Calculated properties

Compound	Space group	System	Functional	Mean NN distance [Å]	Extent of the slab's atomic coordinates along the surface normal [Å]	Shortest interatomic distance [Å]
In2AlSb3	Pmmn	(100) surface, 10.0 Å film	GGA-PBEsol	2.895	8.522	2.746
Ba₅Mg(110) surface	C2/m	8.3 Å thick layer	GGA-PBEsol	3.798	7.300	3.594